Computed values

Cs$_{4}$Mg$_{2}$Cd$_{2}$SbAs$_{3}$ in Fmm2 by PBEsol => K$_{0}$ 20 GPa
CaCu2Al2 in P4/nmm by PET-OMAD-S (machine-learned potential) => K$_{0}$ 72 GPa
Au$_{12}$Cu$_{3}$Zn in P4/mmm by PBEsol => K$_{0}$ 168 GPa
Ti$_{10}$Sn$_{7}$ in P$\bar{3}$1m by PET-OMAD-S (machine-learned potential) => K$_{0}$ 104 GPa
V$_{3}$W$_{3}$N$_{4}$ in P4mm by PET-MAD-S 1.6 (machine-learned potential) => K$_{0}$ 289 GPa
PtAu in P4/mmm by EAM (force field) => K$_{0}$ 198 GPa
PtAg3 in C2/m by PET-MAD-S 1.6 (machine-learned potential) => K$_{0}$ 117 GPa
SiGeS2Se2 in P21 by SevenNet-l3i5+D3(BJ) (machine-learned potential) => K$_{0}$ 16 GPa
AlIn$_{3}$S$_{4}$ in Pm by PET-MAD-S 1.6 (machine-learned potential) (remark: doubtful: it relaxed to a cell whose proportions differ from the given one's by over 8%) => K$_{0}$ 23 GPa
Mg$_{3}$Pb$_{4}$S$_{3}$Se$_{4}$ in R3m by MACE-MPA-0 (machine-learned potential) => K$_{0}$ 53 GPa
AuNiBi$_{2}$ in P$\bar{3}$m1 by PBEsol => K$_{0}$ 96 GPa
ZnSiSbAs in I2$_{1}$2$_{1}$2$_{1}$ by PBEsol+U => K$_{0}$ 64 GPa
KZrO$_{3}$ in C2/m by r²SCAN => K$_{0}$ 107 GPa
CsIBr in Cm by PET-OMAD-S (machine-learned potential) => K$_{0}$ 9 GPa
Mg4Sc4CoNi in Cmmm by SevenNet-l3i5 (machine-learned potential) => K$_{0}$ 56 GPa
BaCaZn in I4mm by PBEsol => K$_{0}$ 20 GPa